DFT results

| crystal | space group | system | functional | remark | result |
|---|---|---|---|---|---|
| TiNb2WAl12 | Cmm2, #35 | neutral niobium antisite on the aluminum site (next to 8 Al, 1 Nb, 1 Ti and 2 W), cell size N_atoms = 48 | GGA-PBEsol | - | DOS within ~0.4 eV of EF 0.281 states/eV per atom |
| ZrCoSi | Pnma, #62 | - | HSEsol | - | DOS within ~0.4 eV of EF 0.447 states/eV per atom |
| Hf2Zn3Ga | Fmmm, #69 | - | DFT-LDA | - | DOS within ~0.4 eV of EF 0.456 states/eV per atom |
| Co3Ag2PdSb6 | R-3, #148 | - | HSE | doubtful: the run may have ended in a false, metastable or unconverged electronic or spin state | DOS within ~0.4 eV of EF 0.379 states/eV per atom; formation energy referenced to the P-3m1 phases of CoPdSb2 and CoAgSb2 6.601 meV/atom |
| ordered Ta0.25Nb0.75Ni2Cu | Fmm2, #42 | - | GGA-PBEsol | - | DOS within ~0.4 eV of EF 0.621 states/eV per atom; formation energy referenced to the Pmmn phases of NbNi2Cu and TaNi2Cu 0.018 meV/atom |
| Sr2NiTaO6 | I4/m, #87 | - | HSE | - | DOS within ~0.4 eV of EF 0.023 states/eV per atom; spin polarization near the Fermi level 99.82 %; maximum spin magnetic moment on a single atom 0.941 μ_B |
| Au2Cu2Sn | P4/mbm, #127 | aluminum incorporated on the tin sublattice, sublattice concentration 1/6 | SOGGA | - | DOS within ~0.4 eV of EF 0.281 states/eV per atom |
| Cu3Ge | P63/mmc, #194 | - | HSE | - | DOS within ~0.4 eV of EF 0.222 states/eV per atom |
| YRuCo2Ga4 | R-3m | Zn substituting for Ga (13-fold site), 1 in 16 | BEEF-vdW | - | DOS within ~0.4 eV of EF 0.627 states/eV per atom |
| ordered Ta0.125Nb0.875As0.125P0.875 | P2, #3 | neutral vacancy on the niobium sublattice (site 5 of 5), cell size N_atoms = 32 | HSE03 | - | DOS within ~0.4 eV of EF 0.333 states/eV per atom |
| MgNi2O4 | Cmcm, #63 | tin incorporated on the nickel sublattice, sublattice concentration 1/12 | r2SCAN+rVV10 | - | DOS within ~0.4 eV of EF 0.185 states/eV per atom; spin polarization near the Fermi level 93.73 %; total magnetic moment per cell 12 μ_B; maximum spin magnetic moment on a single atom 1.212 μ_B |
| Ca2Pd7GaP3 | I-4m2, #119 | neutral palladium antisite on the phosphorus site (4-fold site), cell size N_atoms = 26 | TM | - | DOS within ~0.4 eV of EF 0.430 states/eV per atom |